Calculated properties

- TlCrBr3 (Pm-3m): r²SCAN+U+rVV10 electrons per atom (filled shells, Tl 6s) 2.0, band centre from the Fermi level (filled shells, Tl 6s) -5.28 eV, electrons per atom (filled shells, Tl 6p) 0.7, electrons per atom (filled shells, Cr 3d) 4.7, band centre from the Fermi level (filled shells, Cr 3d) -2.38 eV, electrons per atom (filled shells, Br 4p) 5.4
- C22H14BrN3 (Cc): r²SCAN+rVV10 electrons per atom (filled shells, C 2p) 2.7, band centre from the valence band top (filled shells, C 2p) -4.97 eV, electrons per atom (filled shells, H 1s) 0.7, band centre from the valence band top (filled shells, H 1s) -5.91 eV, electrons per atom (filled shells, N 2p) 3.7, band centre from the valence band top (filled shells, N 2p) -4.24 eV